DFT results

Task: estimate the rVV10 result for C10H4Cl4N2O2 [C2/c] (at 6 GPa).
Answer: calculated smallest direct gap 2.414 eV

Q: What does PBEsol give for SnMgF6 [R-3]?
A: The calculated smallest direct gap is 5.127 eV.

Task: estimate the HSE06 result for CdZnCaTeO6 [R3].
Answer: calculated smallest direct gap 3.660 eV and median energy of the optical transitions 11.11 eV

Q: What does PBEsol give for Ag2BeGeTe3S [P1] (lattice fixed to that of BeAg2SnTe3S)?
A: The calculated smallest direct gap is 0.334 eV.

Q: What does HSE06 give for reidite (ZrSiO4) [I41/a] (pressurized to 4 GPa)?
A: The calculated smallest direct gap is 6.210 eV and the median energy of the optical transitions is 11.80 eV.

Task: estimate the vdW-DF3-opt2 result for KRbCs4Sb2 [P-6m2] (remark: doubtful: the gap is so narrow that the bands may be crossed or inverted).
Answer: calculated smallest direct gap 0.222 eV

Task: estimate the QSGW result for MgK2Cl2I2 [I4/mmm] (pressurized to 2 GPa).
Answer: calculated smallest direct gap 7.066 eV and median energy of the optical transitions 11.49 eV

Task: estimate the DD-r2SCANH result for RhAuCs2F6 [Fm-3m].
Answer: calculated smallest direct gap 3.955 eV and median energy of the optical transitions 11.68 eV

Task: estimate the HSEsol result for CH8N4O4S [P-1].
Answer: calculated smallest direct gap 7.072 eV

Q: What does evGW0@r2SCAN give for InKBr3 [R3] (lattice fixed to that of KInCl3)?
A: The calculated smallest direct gap is 3.112 eV.

Task: estimate the HSE06+D3 result for C10H34N4Li2O22P4 [P-1].
Answer: calculated smallest direct gap 5.715 eV and hole mass (harmonic mean over directions) 5.292 m_e

Q: What does HSE06 give for Mo2W2SeTe7 [Cm] (-1% biaxial strain parallel to (100))?
A: The calculated smallest direct gap is 1.301 eV.